PET-OMAD-S (machine-learned potential) gives the (001) face of PdSn₄ [Ccce] (9.6 Å film) a surface formation energy of 0.76 J m-2.